First-principles data

- reaction Ru(Me-amd)2(CO)2* + O* → Ru(CH3NC(CH3)NCH2)(Me-amd)(CO)2* + OH* on Ru(10-11), Me-amd: N,N'-dimethylacetamidinate: RPBE//rev-vdW-DF2 (remark: this method puts whole depositions too far uphill) reaction energy at infinite separation of the adsorbed species 0.35 eV
- pristine (100) surface of TiN, reaction RuO4 → RuO3* + O* at a full inhibitor layer of pivalic acid (bound by tBuCOOH → C5H9O2* + ½ H2; 3.9 per nm²), surface cell area 1.78 nm²: rev-vdW-DF2//r2SCAN+rVV10 (remark: not checked against measurements; the reference layer relaxed to a lower form) E(adsorbed products) − E(separated reactants) -2.38 eV
- the reaction CH3CO* → CH3C* + O* on Al-terminated RuAl(100): optB88-vdW//rev-vdW-DF2 (remark: not checked against measurements) reaction energy at infinite separation of the adsorbed species 0.09 eV
- the reaction SiCl3I* → SiCl3* + I* on Si-terminated IrSi(011) (axes b < a < c): r2SCAN+rVV10//rev-vdW-DF2 (remark: not checked against measurements) reaction energy at infinite separation of the adsorbed species -1.97 eV